First-principles data

According to r²SCAN, SnMgCd$_{8}$S$_{2}$Te$_{4}$Se$_{4}$ [P2/m, #10] (remark: doubtful: the cell and its end members may not have kept one structure) has an energy of mixing from Cd4SnSTe2Se2 and Cd4MgSTe2Se2 in the C2/m structure of -1.269 meV/atom.